First-principles data

- B₆CrSc₂ [No. 55]: DFT (r2SCAN) E_form -0.79 eV/atom